When xanthiosite (Ni3(AsO4)2) is calculated with r2SCAN+U, the valence-band hole effective mass at an angle of 7° to a is 4.8 m₀ and the hole mass 7° off the ab-plane normal is 10 m₀. When monoclinic CsB5O8 (P21/c) is calculated with r²SCAN, the effective mass of holes in the a direction is 4.3 m₀ and the m*h,b is 8.9 m₀. We ran r2SCAN+rVV10 on monoclinic C13H14Br2Ti (C2/c) and found that its hole effective mass along the c axis is 2.4 m₀, its m*h,b is 3.7 m₀ and its mh* normal to the bc plane is 48 m₀. We ran r2SCAN+rVV10 on rhombohedral NpSnCl6 (R-3) and found that its effective hole mass parallel to the ab plane is 2.2 m₀ and its hole effective mass along the c axis is 2.3 m₀. We ran r2SCAN+rVV10 on orthorhombic GeO (Pmn21) and found that its hole effective mass along the c axis is 0.28 m₀, its m*h,b is 0.59 m₀ and its effective mass of holes in the a direction is 0.94 m₀. When K2CeEr2S6 (C2/m) is calculated with r2SCAN+rVV10, the effective mass of holes in the a direction is 1.1 m₀, the m*h,b is 1.5 m₀ and the out-of-plane hole effective mass (⊥ ab) is 7.5 m₀. We ran r2SCAN+U+rVV10 on trigonal CsHgCrBr6 (P312) and found that its effective hole mass parallel to the ab plane is 6.3 m₀ and its hole effective mass along the c axis is 27 m₀. When Ba5Au2O8 (I4/mmm) is calculated with r²SCAN, the effective hole mass parallel to the ab plane is 2.4 m₀ and the hole effective mass along the c axis is 1.6 m₀. We ran r2SCAN+rVV10 on orthorhombic Rb2MnTe2 (Ibam) and found that its hole effective mass along the c axis is 2.6 m₀ and its effective mass of holes in the a direction is 8.2 m₀. We ran r2SCAN+rVV10 on monoclinic C13H11Cl2N3O3 (P21) and found that its effective mass of holes in the a direction is 1.9 m₀. When monoclinic CsAg2Br2F (P21/m) is calculated with r2SCAN+rVV10, the hole mass 4° off [10−1] is 1.3 m₀, the m*h,b is 1.8 m₀ and the hole mass 3° off [101] is 2.1 m₀. When monoclinic Na4MnGe2Se6 (C2) is calculated with r²SCAN, the hole mass 7° off the ab-plane normal is 4.5 m₀, the m*h,b is 5.2 m₀ and the valence-band hole effective mass at an angle of 7° to a is 10 m₀. We ran r²SCAN on trigonal LiAgSiF6 (P-31c) and found that its effective hole mass parallel to the ab plane is 7.7 m₀ and its hole effective mass along the c axis is 3.8 m₀. When orthorhombic YVPt2Sn2 (Pmn21) is calculated with r²SCAN, the effective mass of holes in the a direction is 0.72 m₀, the hole effective mass along the c axis is 1.5 m₀ and the m*h,b is 15 m₀. We ran r2SCAN+U on MgV3O(PO4)3 (P21) and found that its m*h,b is 4.8 m₀ and its valence-band hole effective mass at an angle of 4° to a is 46 m₀. We ran r2SCAN+rVV10 on tetragonal CsAgI2 (I4/mcm) and found that its effective hole mass parallel to the ab plane is 2.2 m₀ and its hole effective mass along the c axis is 1.7 m₀. We ran r2SCAN+U on trigonal KAg2FeV2O8 (P-3) and found that its effective hole mass parallel to the ab plane is 3.7 m₀ and its hole effective mass along the c axis is 43 m₀. We ran r2SCAN+U on rhombohedral Lu2NiTiO6 (R-3) and found that its effective hole mass parallel to the ab plane is 2.6 m₀ and its hole effective mass along the c axis is 2.5 m₀. We ran r2SCAN+rVV10 on triclinic C12H14Cl2N2Pd (P-1) and found that its hole mass 10° off [101] is 46 m₀. We ran r²SCAN on NaZn2BO4 (I-42m) and found that its effective hole mass parallel to the ab plane is 2.2 m₀ and its hole effective mass along the c axis is 1.5 m₀. When monoclinic Li4GeRuO6 (C2) is calculated with r²SCAN, the m*h,b is 2.6 m₀, the valence-band hole effective mass at an angle of 8° to a is 2.8 m₀ and the hole mass 8° off the ab-plane normal is 9.7 m₀. When AgScCr2O8 (I-4m2) is calculated with r²SCAN, the effective hole mass parallel to the ab plane is 2.9 m₀ and the hole effective mass along the c axis is 2.6 m₀. We ran r²SCAN on TlWSbO6 (Ima2) and found that its m*h,b is 2.4 m₀, its effective mass of holes in the a direction is 2.7 m₀ and its hole effective mass along the c axis is 5.3 m₀. We ran r²SCAN on rhombohedral YAsO3 (R3m) and found that its effective hole mass parallel to the ab plane is 3.8 m₀ and its hole effective mass along the c axis is 22 m₀.